First-principles data

r²SCAN+D3(BJ)-ATM run on magnesium zinc oxide (Mg4Zn3O7) (I4/mmm) finished: theoretical maximum gap around the Fermi energy = 2.627 eV, theoretical energy gap between occupied and unoccupied states = 2.627 eV
r²SCAN run on cadmium tin oxide (Cd2SnO4) (Pbam), Zn substitutional on Sn (ZnSn), 1 in 4 finished: theoretical maximum gap around the Fermi energy = 0.770 eV, theoretical energy gap between occupied and unoccupied states = 0.000 eV